Computed values

crystal  symmetry  functional  result  experimental value
Mo3Hg2I7Cl  P-1  HSE06  calculated min. direct gap 2.28 eV  -
GaTaBa2As4  I-4  HSE06  calculated min. direct gap 0.97 eV; calculated E_g^SOC 0.61 eV; density 5.69 g/cc; formation energy with respect to competing phases 220 meV/atom  -
Zr2Sc3CsN6  P-3m1  r²SCAN  calculated min. direct gap 1.82 eV  -
Y2Ba3O5Cl2  I4/mmm  HSE06  calculated min. direct gap 5.22 eV; calculated E_g^SOC 5.16 eV  -
Ta2ZnO6  Pbcn  r2SCANh  calculated min. direct gap 4.47 eV; density 8.58 g/cc; formation energy with respect to competing phases -19 meV/atom  band gap 4.36 eV
WSc2O6  P-31m  HSE06  calculated min. direct gap 3.82 eV; calculated E_g^SOC 3.79 eV  -
Bi2Si3S9  P63/m  HSE06+D3  calculated min. direct gap 2.77 eV; calculated E_g^SOC 2.44 eV; density 3.79 g/cc; formation energy with respect to competing phases 152 meV/atom  -
Ga5Li3N6  Cm  HSE06  calculated min. direct gap 2.81 eV; density 5.15 g/cc  -
HfCdBa2O5  Pmm2  HSE06  calculated min. direct gap 3.48 eV  -
GdNaRb2H6  Fm-3m  HSE06  calculated min. direct gap 3.86 eV; calculated E_g^SOC 3.48 eV  -
SnCa2O4  Pbam  HSE06  calculated min. direct gap 4.62 eV  band gap 5.05 eV
AgPHSF  P2_1/c  HSE06  calculated min. direct gap 3.38 eV  -
NbKSe2  Cm  HSE06  calculated min. direct gap 1.45 eV; calculated E_g^SOC 1.33 eV  -
AgYBaS3  Cmcm  HSE06  calculated min. direct gap 2.81 eV  -
Al3Ac3Y2O12  Ia-3d  HSE06  calculated min. direct gap 4.73 eV  -
Yb5PtSe4  I4/m  HSE06  calculated min. direct gap 1.66 eV; calculated E_g^SOC 0.91 eV  -
WBeO4  F-43m  HSE06  calculated min. direct gap 6.72 eV; calculated E_g^SOC 6.37 eV; density 3.60 g/cc; formation energy with respect to competing phases -6 meV/atom  -
CuHgZnAlTe4  I-4  r2SCAN+rVV10  calculated min. direct gap 1.06 eV  -
orthorhombic SnF2  -  HSE06  calculated min. direct gap 4.91 eV  -
NaAgF4  I4/mcm  HSE06  calculated min. direct gap 3.48 eV; calculated E_g^SOC 3.39 eV  -
Cu2SrGeS4  P3_121  HSE06  calculated min. direct gap 2.45 eV; calculated E_g^SOC 2.38 eV  Cu2SrGeS4 (trigonal): band gap 2.8 eV
AuYBaTe3  Cmcm  r2SCAN+rVV10  calculated min. direct gap 1.12 eV  -
Be2Li2O3  P4_32_12  HSE06  calculated min. direct gap 7.70 eV  -
Ac2Si2S7  P2_1/c  HSE06  calculated min. direct gap 3.34 eV  -